DFT results

formula	symmetry	case	method	remark	result
In-Ga-Zn oxide (amorphous, 1:1:4 metal atomic ratio)	-	In atom (neighbours O at 2.09, 2.11, 2.18, 2.24 and 2.31 Å; nearest metal Zn at 3.09 Å; 5.22 Å from the defect) at an O vacancy (charge +1; the missing O was bonded to 2 Ga and 2 Zn; nearest metals Ga at 1.8 Å, Ga at 1.9 Å, Zn at 2.5 Å, Zn at 2.7 Å and Zn at 3.3 Å)	LAK on r²SCAN geometries	a learned potential made the glass; it may ionize in a larger cell; this form is never the stable one in HSE06	s-orbital spin population in the atom's PAW sphere 0.005 electrons; p spin population ρ$_{p}$ inside the atom's PAW sphere 0.002 electrons; d-orbital spin population in the atom's PAW sphere 0.000 electrons
AlMe3 adsorbed on α-cristobalite SiO2(101) with 4.9 OCH3 per nm²	-	coverage 0.61 per nm², intact	RPBE-D3//r²SCAN+rVV10	not checked against measurements; at best metastable, as a reacted form is lower in r2SCAN+rVV10	E$_{ads}$ (vs. ½ Al2Me6) -0.37 eV
gas-phase reaction SiHF3 → SiF3 + H	-	-	a collision-limit estimate on ωB97M-V//PBE0-D3(BJ) with Lindemann falloff	not checked against measurements	upper-limit log10 k (k in s⁻¹) at 300 °C with 100 Pa of N$_{2}$ as bath gas -23.0
splitting of the Si-H bond of the SiGe model compound SiH$_{2}$(GeH$_{3}$)-H by the F⁻ anion in water	-	3 further explicit waters, etchant at 1 mol/L, associative path	r²SCAN-D4/SMD//B3LYP-D4	this method missed its lab check	ΔG‡ at 25 °C (maximum rise in G from the reactants or any prior minimum) 98.6 kJ mol⁻¹; per-bond log10 TST rate (rate in s⁻¹) for 1 M etchant at T = 25 °C -4.5
gas-phase reaction Mo(EtCp)(CO)2(NO) → Mo(EtCp)(CO)(NO) + CO	-	-	PBE0-D3(BJ)	this method missed its lab check	BDE at 298 K 227.5 kJ mol⁻¹; ΔS$_{rxn}$ at 298 K and 1 bar 152 J/(mol K)
gas-phase reaction Al(CH3CH(CH3)O)(CH3)2 + Si(OCH3)(OSiH3)3 → Al(CH3CH(CH3)O)(CH3O)(CH3) + Si(CH3)(OSiH3)3	-	second reactant: a molecular model of a methoxy group; surface modeled: silica	CCSD(T)//ωB97X-D3(BJ)	not checked against measurements	enthalpy of reaction at 298 K -24.3 kJ mol⁻¹
h-boron nitride	-	Sr-for-B substitution	HSE06	not checked against measurements	highest stable charge state 1 e; lowest stable net charge -1 e
amorphous InGaZnO$_{4}$ cooled from the melt at 270 K/ps	-	Ga atom (bonded to 4 O; to 5 O without the defect; 3.24 Å from the defect) at an O vacancy (charge 0; the missing O was bonded to 1 In, 1 Ga and 1 Zn; nearest metals Zn at 1.3 Å, Ga at 2.0 Å, In at 2.4 Å, Ga at 3.2 Å and Ga at 3.5 Å)	r2SCAN	such values missed their lab check; a learned potential made the glass	⁷¹Ga quadrupole coupling constant (C_Q) 16.5 MHz; η$_{Q}$ 0.50
fluorine at the coincidence-lattice interface of rhodium (111) with the tantalum-terminated (0001) face of WC-type TaN	-	one solute atom per 1.00 nm², matched at 16:13 surface cells, rotated by 13.9°, TaN strained by 1.5% and 1.5%	r2SCAN	not checked against measurements; an idealized interface, with no sites tried inside the TaN	min E$_{seg}$ vs. substitutional solute in bulk Rh (E$_{seg}$ < 0: segregation favored) -2.96 eV
the reaction Rh(CH3)(PF3)2* → Rh(PF3)2* + CH3* on Al/Rh-terminated RhAl(110)	-	-	r²SCAN+rVV10//rev-vdW-DF2	this method puts whole depositions too far uphill	reaction energy with each species adsorbed separately -0.69 eV
substitutional nitrogen impurity (N_O) in amorphous In-Ga-Zn-O of composition In:Ga:Zn = 2:1:1	-	at an O site originally bonded to Ga at 1.83 Å, Ga at 1.84 Å, Zn at 2.03 Å	HSE06 (relaxed in HSE06)	a learned potential made the glass; not checked against measurements, and a related check on crystals missed; one site in one model	energy of reaction of ½N$_{2}$ with the oxygen vacancy of charge 0 to give a filled site of charge -1 (Fermi level at the bottom of the conduction band, negative if energetically favourable) 0.23 eV; energy of reaction of ½N$_{2}$ with the oxygen vacancy of charge +2 to give a filled site of charge -1 (Fermi level at the bottom of the conduction band, negative if energetically favourable) 0.96 eV
P_Mo at the (114)[1$\bar{1}$0] symmetric tilt grain boundary in C11b MoSi$_{2}$	-	most stable site, one solute atom per 0.81 nm²	r2SCAN	-	r$_{min}$(P–Si) measured from the solute 2.20 Å; r$_{min}$(P–Mo) measured from the solute 2.59 Å; Bader charge of the P solute -1.49 e; Voronoi volume V$_{V}$ of solute P 14.1 Å³
a-Ga-Zn-O (cation ratio Ga:Zn = 1:1)	-	O atom (neighbours Ga at 1.86 Å (which has 4 O), Ga at 1.89 Å (4 O), Zn at 1.96 Å (4 O); 3.16 Å from the defect) at an O vacancy (charge +2; the missing O was bonded to 2 Ga and 1 Zn; nearest metals Zn at 2.7 Å, Ga at 2.7 Å, Ga at 3.1 Å, Zn at 3.7 Å and Ga at 3.8 Å)	HSE06 ΔSCF on r²SCAN geometries	not checked against measurements; a learned potential made the glass; without the cell's charged background, about 0.2 eV higher per unit of positive charge	O 1s BE shift vs. mean O BE of the defect-free film 0.74 eV
a (100) superlattice of anatase TiO2 and SiO2	-	1 and 1 cation planes in turn, stress-free, space group P21/m, the ideal anatase cell's axes	r²SCAN+rVV10	this method missed its lab check	soft-mode frequency ω$_{s}$ in the a direction 426 cm^-1; soft phonon frequency for polarization along b 423 cm^-1; frequency of the c-polarised soft phonon 502 cm^-1; soft-mode fraction of the ionic dielectric constant along a 0.55; Δε$_{soft}$/ε$_{ion}$ along b 0.23; ratio of the soft-mode dielectric strength to the ionic permittivity along c 0.73
aqueous oxidation of the Si-Si bond of SiH3-SiH3 (a cluster model of silicon) by peracetic acid	-	3 further explicit waters, etchant at 1 mol/L, one-step oxidation	PBE0-D3(BJ)/SMD//B3LYP-D4	this method missed its lab check; the change with temperature is unreliable	per-bond log10 TST rate (rate in s⁻¹) for 1 M etchant at T = 80 °C -3.9
Pt adatom on bare AlN(10$\bar{1}$0)	-	-	transition-state theory on HSE06//r²SCAN+rVV10 with r²SCAN+rVV10's prefactor	the same calculation in r2SCAN+rVV10 missed its lab check on barriers	site-to-site jump frequency per path along the second-easiest direction at 25 °C 9e-18 s⁻¹; site-to-site jump frequency per path along the second-easiest direction at 100 °C 7.7e-12 s⁻¹; site-to-site jump frequency per path along the second-easiest direction at 250 °C 4.5e-05 s⁻¹; site-to-site jump frequency per path along the second-easiest direction at 400 °C 0.25 s⁻¹
Pca2₁ ZrO$_{2}$ with Y on 12.5% and Mo on 6.25% of the cation sites	-	stress-free, one quasi-random Zr26Y4Mo2O64 cell, single domain, axis 1 the long one and 3 along the polarization as counted from fluorite	PBEsol	not checked against measurements	d33,f piezo coefficient of a clamped thin film (c-axis direction) -5.53 pm/V
freestanding (111)-oriented nonpolar Pbcn ZrO$_{2}$ thin film with a thickness of 5 cation layers	-	indexed on a 5.0 × 5.6 × 5.2 Å cell, with 1 HF taken up on each face per 48 Å² cell	r²SCAN+rVV10	not checked against measurements; the Pbcn crystal isn't quite a minimum; it may have no barrier to the lower form; only metastable	surface stress component parallel to the 7.22 Å lattice vector (positive = tensile) 1.37 N/m; in-plane surface stress normal to the 7.22 Å lattice vector (positive = tensile) 1.63 N/m; shear surface stress along the 7.22 Å cell edge (absolute value) 0.22 N/m
Ru(0001)-(2×2) with 0.25 ML of O in hcp sites	-	surface Ru atom (bonded to 9 Ru, and to F of the adsorbate; 1.2 Å below the adsorbate-free surface's top heavy atom; one of 2 alike) beside reacted F2 (split into 2 × F (on Ru)), coverage 0.99 per nm²	r²SCAN on r²SCAN+rVV10 geometries	other products may be lower	Bader charge on Ru in the ground state 0.33 e; net Bader charge of the core-ionized ruthenium atom, core-hole charge included 0.00 e
SiC	P63mc	cleavage on the (0001) plane, 4H polytype, cut between atomic planes 1.89 Å apart, with Si outermost on one side and C on the other	r2SCAN	-	rigid decohesion energy at an opening of 1.05 Å 4.962 J/m^2; rigid decohesion energy at an opening of 1.4 Å 6.236 J/m^2; rigid decohesion energy at an opening of 1.9 Å 6.994 J/m^2; rigid decohesion energy at an opening of 2.6 Å 7.344 J/m^2; rigid decohesion energy at an opening of 3.6 Å 7.470 J/m^2
gaseous ReO(NMe2)⁻	-	doublet, anion of: (dimethylamido)oxorhenium	ωB97M-V//ωB97X-D3(BJ)	-	relative electronic energy of the quartet state (doublet = 0) 0.16 eV
In-Ga-Zn oxide (amorphous, 1:3:6 metal atomic ratio)	-	Ga atom (neighbours O at 1.82, 1.82 and 1.82 Å; nearest metal Zn at 2.97 Å; 1.83 Å from the defect) with the most spin in its sphere at an O vacancy (charge +1; the missing O was bonded to 1 Ga and 3 Zn; nearest metals Ga at 1.8 Å, Zn at 1.9 Å, Zn at 2.3 Å, Zn at 2.7 Å and Zn at 3.0 Å)	HSE06 on r²SCAN geometries	not checked against measurements; a learned potential made the glass; this method's Ga and In couplings were 30 to 70% too small in two measured radicals; the isotropic part lacks core polarization; this form is never the stable one in HSE06	Fermi contact term of the ⁶⁹Ga nucleus 1082 MHz; smallest-magnitude ⁶⁹Ga A-tensor principal value 1020 MHz; ⁶⁹Ga hyperfine tensor eigenvalue of second-largest magnitude 1022 MHz; principal ⁶⁹Ga HFCC (largest in magnitude) 1203 MHz
the reaction Cu(dmap)2(g) + H2(g) → Cu(s) + 2 Hdmap(g)	-	Hdmap: 1-dimethylamino-2-propanol, dmap: 1-dimethylamino-2-propoxide	ωB97M-V with measured sublimation enthalpies	this method missed its lab check	reaction enthalpy at 298 K -1.23 eV
adsorbate-free Mo(110)	-	surface Mo atom (bonded to H and 10 Mo, and to C and Al of the adsorbate; 0.1 Å above the adsorbate-free surface's top heavy atom) beside the adsorbed product of the step AlMe2* → AlMe* + Me* (earlier: AlMe3 monomer dissociates at its bond to Me), coverage 0.89 per nm²	r²SCAN+rVV10	the product may have lower forms	bonded Mo–H distance 2.12 Å; shortest Mo–Mo bond 2.70 Å; longest Mo-Mo bond distance 3.25 Å; substrate–adsorbate bond distance d(Mo–C) 2.43 Å; substrate–adsorbate bond distance d(Mo–Al) 2.69 Å
In-Ga-Zn oxide (amorphous, 4:2:3 metal atomic ratio)	-	In atom (bonded to 6 O and 1 H; to 6 O without the defect; 2.38 Å from the defect) at interstitial H (charge -1; as H on metal; nearest metals In at 1.7 Å, In at 2.4 Å, In at 3.1 Å, Zn at 3.3 Å and Zn at 3.6 Å)	r2SCAN	such values missed their lab check, which had only other elements; a learned potential made the glass; usually not the lowest form at this charge	¹¹⁵In quadrupolar coupling constant C_Q -321 MHz; η$_{Q}$ 0.74
e + SbOBr$_{2}$ → Br + SbOBr+ + 2e (dissociative ionization, gas phase)	-	-	B2GP-PLYP-D3(BJ)//ωB97X-D3(BJ)	not checked against measurements	thermochemical threshold E$_{th}$(0 K) 10.92 eV
zirconium trialuminide	I4/mmm	0.2 at.% excess Zr, D023 structure	RPBE + transition-state theory with r²SCAN vibrations	the same calculation in r2SCAN missed its lab check on diffusion in compounds; a lower path may exist	activation energy for net-transport (non-tracer) diffusion of Al in the basal plane at 300 °C 1.98 eV; base-10 logarithm of the in-plane (basal) diffusion coefficient of Al for net transport rather than tracer motion, in cm²/s, at 100 °C -29.4; base-10 logarithm of the in-plane (basal) diffusion coefficient of Al for net transport rather than tracer motion, in cm²/s, at 300 °C -20.0; base-10 logarithm of the in-plane (basal) diffusion coefficient of Al for net transport rather than tracer motion, in cm²/s, at 400 °C -17.4
hydroxylated wurtzite ZnO(0001) (5.6 bridging OH/nm²)	-	surface Zn atom (bonded to 5 O; 1.0 Å below the adsorbate-free surface's top heavy atom; one of 2 alike) beside the adsorbed product of the step OH* + aniline → NHPh* + H2O, coverage 0.92 per nm²	HSE06 ΔSCF on r²SCAN+rVV10 geometries	the slab has an unscreened polarization field; the slab's own field lowers the top's lines by roughly 0.2 eV against the substrate's; its calibration, in a metal, may not carry over; the product may have lower forms	E$_{B}$(Zn 2p3/2) (adsorbate-free surface E$_{vac}$ = 0, calibrated to one experimental line) 1024.20 eV
scandium trialuminide	Pm$\bar{3}$m	Pd-for-Al substitution	PBEsol on r²SCAN geometries	not checked against measurements	dissolution energy of Pd with elemental bulk Pd and Al as reference states -1.23 eV
gaseous hydridodimethylaluminium (AlHMe2)	-	C atom (bonded to 3 H and Al; one of 2 alike), isolated molecule	r²SCAN on r²SCAN+rVV10 geometries	-	Bader charge on C in the ground state -0.73 e; net Bader charge of the core-ionized carbon atom, core-hole charge included -1.35 e
2H-WSe$_{2}$ (space group P63/mmc) with Ta replacing 4.17% of the W atoms (6.7×10²⁰ cm⁻³)	-	bulk layered crystal, periodic array of neutral dopants, at the undoped r2SCAN+rVV10 lattice, no spin-orbit coupling	TASK on r²SCAN+rVV10 geometries	the same calculation in HSE06 missed its lab check; the sampled k-points may miss some valleys	optical effective mass m*$_{opt}$ of the dopant-free host with as many holes and a uniform neutralizing background 0.817 m0; unscreened Drude plasma frequency of the pure host with equivalent jellium-compensated hole doping 1.06 eV
c-silicon	-	complex formed by an interstitial Co atom and a substitutional B dopant, in its lowest form at each charge	HSE06	-	formation energy relative to the unstrained crystal at -1.5% hydrostatic volume strain, defect charge 0 -121 meV; formation energy relative to the unstrained crystal at +1.5% hydrostatic volume strain, defect charge 0 116 meV; formation energy relative to the unstrained crystal at -2% biaxial strain in the (001) plane, most stable orientation, defect charge 0 -203 meV; formation energy relative to the unstrained crystal at +2% biaxial strain in the (001) plane, most stable orientation, defect charge 0 194 meV; formation energy at -1% strain under [110] uniaxial stress relative to the unstrained crystal, charge state 0, energetically most favourable orientation -58 meV; formation energy at +1% strain under [110] uniaxial stress relative to the unstrained crystal, charge state 0, energetically most favourable orientation 34 meV